Simulation summary

- interstitial H near Si3N4-covered polar faces of Al0.25Ga0.75N, 2.0 Å into the amorphous Si3N4 from interface 2, the N face, (000-1), of Al0.25Ga0.75N against Si3N4, bonded to 1 N at charge +1, bonded to 1 N at charge -1: TASK (remark: one site in one model; a metastable level in HSE06; the defect moves or rebonds away from this site; the H stays a proton, with its electrons on the stack's own atoms; the same calculation in HSE06 missed its lab check) transition level above valence band of Al0.25Ga0.75N (+1/0) 3.45 eV